First-principles data

Formula  Symmetry  Case  Method  Remark  Result
zinc-blende InP  F-43m  In on P's site, net spin 1 μB at charge -1 and 0 μB at charge -2  DFT-r2SCAN  one charge would lose its carrier to a band; such barriers missed their lab check, and real ones can be far lower  classical activation energy for electron capture at charge -1, from the CC diagram 0.08 eV; activation barrier for capture of an electron at charge -1, Marcus model 0.08 eV; Marcus barrier for valence-band hole capture by the -2 charge state 0.89 eV
ZnO  -  v_Zn–N_O complex, μ_tot(q = +3) = 0 μB, μ_tot(q = +2) = 1 μB, q = +2 in a metastable atomic configuration  r²SCAN + one-dimensional multiphonon theory with HSE06 coupling  it has rearranged away from the named sites; the same atoms are lower as another defect; one charge is never the lowest (negative U); from an extrapolated curve; such values missed their lab check badly, and real capture can be far faster  direct NMP electron capture cross section, 300 K, charge state +3 8.4e-15 cm²
amorphous Ga-Zn oxide (Ga:Zn = 5:1)  -  Ga atom (bonded to 4 O; 2.09 Å from the defect) at an O vacancy with one H 4.0 Å away (charge +1; as H on metal; the missing O was bonded to 3 Ga; the metals nearest to the vacant site are Ga at 1.7 Å, Ga at 2.1 Å, Ga at 2.4 Å, Ga at 3.0 Å and Ga at 3.4 Å)  LAK on r²SCAN geometries  such values missed their lab check; a learned potential made the glass; includes a lasting rearrangement of the glass  gallium-71 quadrupolar coupling C_Q 17.1 MHz
amorphous Al2O3 surface at a coverage of 7.2 OH per nm²  -  C atom (in a molecule with no bond to the surface; bonded to 3 H and C; one of 2 alike) of intact adsorbed tricarbonyl(2,3-dimethylbutadiene)ruthenium, coverage = 0.90/nm2  r²SCAN ΔSCF on r²SCAN+rVV10 geometries  its lab check passed, but had no case like this; one small patch, and a learned potential made the glass; the surface is metastable, as it has a lower form  BE(C 1s) relative to E_vac of the surface prior to adsorption (single-line experimental calibration) 290.34 eV
solution-phase Si-Si bond oxidation of Si(SiH3)2(OH)-SiH3 (Si cluster model, oxidizer: H2O2, solvent: water)  -  4 extra explicit H2O, [etchant] = 1 M, multistep oxidation, not the lowest path found  r²SCAN-D4/SMD//B3LYP-D4  this method missed its lab check  effective activation Gibbs energy at 25 °C (maximum rise above the lowest preceding minimum, reactants included) 69.2 kJ/mol
a-In–Ga–Zn–O with cation ratio In:Ga:Zn = 5:1:3  -  O atom (bonded to 3 In and 1 Zn at 2.08 to 2.29 Å), undefected host, quenched structure no. 5  HSE06 on r²SCAN geometries  such values missed their lab check; a learned potential made the glass  oxygen-17 quadrupolar coupling C_Q 3.51 MHz
Nb2N  P-31m, trigonal  vacancy-mediated titanium diffusion, Nb-site substitutional–vacancy pair, vacancy also on the Nb site  DFT-r2SCAN  -  Bader charge on Ti at the saddle point 1.27 e; Ti magnetic moment at the saddle point 0 μB; relaxation volume at the saddle point -3.5 Å^3; d_min(Ti-N) at the TS 2.08 Å; d_min(Ti-Nb) at the TS 2.67 Å
C  Fd-3m, cubic  Fe_C defect, charge -1, spin 1/2, about C3v symmetry, nucleus: C with 3 C at 1.49 Å and 1 Fe at 1.75 Å, 1.75 Å from the atom with the most spin  r²SCAN on HSE06 geometries  -  site spin magnetisation (Voronoi-cell integration) 0.149 electrons
polar orthorhombic (Pca21) ZrO2 with Na on 6.25% of the cation sites and compensating vacancies on 4.69% of the O sites  -  stress-free, one quasi-random Zr30Na2O61 cell  r²SCAN+rVV10  not checked against measurements  average ion-clamped dielectric constant ε_∞ 4.84
amorphous Al3O3N network  -  one N2 molecule, at one cell's bottleneck, in a ring of 5 Al, 1 N and 4 O atoms, centred 1.27 Å from the nearest atom of the undisturbed glass, closest contact N to Al 2.04 Å, at the transition state  r²SCAN+rVV10  a learned potential made the glass; bonds of the glass change; for the intact gas, which may also react with the glass; the gas is partly an ion, which semilocal DFT favours; one of the path's saddles is unconfirmed, so the barrier may be too low; a lower path may be missing  net Bader charge on the molecule -0.39 e; molecular bond distance d_mol 1.137 Å; maximum displacement magnitude among the glass matrix atoms 1.23 Å; strain energy E_strain of the host glass 3.55 eV; residual strain energy after gas removal 1.44 eV
adsorbate-free Sc2O3(111) (bixbyite)  -  ligand transfer O* + SF4 → O-SF3* + F*, which hands F to a top Sc atom (originally bonded to 5 O), 1.67 nm² surface cell  r²SCAN+rVV10  not checked against measurements  ΔE_ads before reaction (negative if bound) -1.14 eV
regular Si atom (as a self-trapping site) near the interface of SiO2 on Si(001) (model 2)  -  2.2 Å deep in the a-SiO2 layer measured from interface 2, bonded to 4 O  DFT-r2SCAN  one site in one model; shallow levels aren't counted  most stable charge state over the full Si bandgap 0.00 e
the reaction Rh(hfac)(CO)2* → Rh(hfac)(CO)* + CO* on Rh(211) precovered with 5.6 O per nm²  -  1.78 nm² cell, hfac: hexafluoroacetylacetonate  RPBE//rev-vdW-DF2  -  transition-state level on the energy profile, with the gas-phase reactant as zero 0.47 eV
HfSiO4  I41/amd, tetragonal  Zn_Hf defect, μ_tot(q = 0) = 0 μB, μ_tot(q = -1) = 1 μB, q = -1 in a metastable atomic configuration  DFT-r2SCAN  the spin is unsure; one charge is never the lowest (negative U); less sure for a partly filled level; one vibration describes it poorly; from an extrapolated curve; such values missed their lab check  Huang–Rhys factor S for relaxation in charge state 0 from the geometry of charge state -1 5.5
ZnF2(110) facet  -  ligand transfer F* + NbCl5 → Cl* + NbFCl4, which hands Cl to a top Zn atom (originally bonded to 5 F), 1.65 nm² surface cell  rev-vdW-DF2//r²SCAN+rVV10  not checked against measurements; the product has a lower form  reaction energy from the most strongly bound state found to the separated products 1.61 eV
SiO2(101) (α-cristobalite, 4.9 single silanols/nm²)  -  band of the N-C stretch of CH3 bonded to N (mixed with the C-C stretch of CH3 bonded to C; one mode per cell) at the reacting site before the step O-Hf(NEtMe)(OH)2* + H2O → O-Hf(OH)3* + HNEtMe (earlier: Hf(NEtMe)4 binds at O-H and loses NEtMe as HNEtMe, then H2O replaces the grafted group's NEtMe with OH, releasing HNEtMe (twice)), cell area 1.6 nm²  rev-vdW-DF2  such values missed their lab check in r2SCAN+rVV10  harmonic vibrational frequency 969 cm^-1
amorphous InGaZnO4 with 6.9 OH per nm²  -  C atom (bonded to 3 C) of intact adsorbed Pt(MeCp)Me3, coverage 0.86 per nm²  r²SCAN ΔSCF on r²SCAN+rVV10 geometries  its lab check passed, but had no case like this; one small patch, and a learned potential made the glass; the surface is metastable, as it has a lower form; partly dissociated, with a bond stretched by over 18%; a bond of the surface opens  BE(C 1s) relative to E_vac of the surface prior to adsorption (single-line experimental calibration) 288.88 eV
monoclinic ZrO2  P21/c, monoclinic  Ti_Zr–C_O complex, charge -1, spin 1/2, on the O site with 4 Zr at a mean 2.21 Å, about C1 symmetry, nucleus: O with 3 Zr at 2.10 to 2.23 Å and 1 Ti at 2.42 Å, 2.66 Å from the atom with the most spin  DFT-HSE06  this charge is never the stable one  ¹⁷O principal hyperfine coupling constant (smallest in magnitude) -10.5 MHz; ¹⁷O HFC principal value A_ii (second largest in magnitude) -10.7 MHz; ¹⁷O principal hyperfine coupling constant (largest in magnitude) -22.2 MHz; A_iso^core(¹⁷O) 2.85 MHz
β-Si3N4(10-10) with 4.5 NH2 and 4.5 NH per nm²  -  band of the symmetric N-H stretch of hydrogen-bonded NH2 bonded to Si (4 modes per cell) at the reacting site before the step N-H* + Hf(NMe2)4 → N-Hf(NMe2)3* + HNMe2, 1.3 nm² cell  DFT-PBEsol  -  average length of the stretching bonds 1.032 Å
Mo3Al  Pm-3n  B migration by the interstitial mechanism  r²SCAN + harmonic transition-state theory  not checked against measurements; most of the impurity would be trapped at vacancies, so a measured diffusivity would be lower  log10 of the diffusion coefficient in m²/s at 100 °C -14.5; log10 of the diffusion coefficient in m²/s at 400 °C -11.0; log10 of the diffusion coefficient in m²/s at 800 °C -9.4; apparent activation energy of the diffusion coefficient at 400 °C 0.57 eV; log₁₀[D₀/(m² s⁻¹)] at 400 °C -6.8
HfZrO4  Pc  Ga on Hf's site next to Y on Zr's site, polar orthorhombic phase, Hf and Zr in alternate (001) planes, charge -1, spin 1/2, about C1 symmetry, nucleus: O with 1 Hf at 2.04 Å, 1 Ga at 2.06 Å and 1 Zr at 2.19 Å, 2.58 Å from the atom with the most spin  DD-PBE0 on HSE06 geometries  this charge is never the stable one  Fermi contact hyperfine coupling a_iso of ¹⁷O -13.7 MHz; uniaxial hyperfine constant b of the oxygen-17 nucleus (A∥ = a + 2b) -13.6 MHz; C_Q(¹⁷O) -2.07 MHz; site spin magnetisation (Voronoi-cell integration) 0.078 electrons
reaction (Cp)* → cyclo[CCHCHCHCH]* + H* on Mo/Si-terminated tetragonal MoSi2(110)  -  -  RPBE//rev-vdW-DF2  -  forward activation barrier from the adsorbed reactant 0.93 eV
a-In–Ga–Zn–O with cation ratio In:Ga:Zn = 3:1:2  -  O atom (neighbours Ga at 1.86 Å (which has 4 O), In at 2.08 Å (6 O), In at 2.20 Å (6 O); 2.85 Å from the defect) at an O vacancy holding one H (charge -1; as H on metal; the missing O was bonded to 1 In, 1 Ga and 2 Zn; nearest metals Ga at 2.0 Å, Zn at 2.1 Å, Zn at 2.1 Å, In at 2.5 Å and Ga at 3.3 Å)  r²SCAN ΔSCF  not checked against measurements; a learned potential made the glass; it may ionize in a larger cell; metals trap two of the electrons, and in HSE06 such forms are almost never as stable as charge +1; without the cell's charged background, about 0.2 eV higher per unit of positive charge  O 1s core-level binding energy shift relative to the O average in the defect-free film -0.26 eV
third transition state in the aqueous oxidation of the Si-Si bond of Si(OH)3-Si(SiH3)2GeH3 (a cluster model of SiGe) by peracetic acid  -  3 further explicit waters, etchant at 1 mol/L, multistep oxidation; at this point: Si-O forms, Si-Si breaks, O-O breaks and H transfer  B3LYP-D4/C-PCM  -  d(Si–Si) for the bond to the leaving group 2.429 Å; imaginary frequency magnitude 427 cm^-1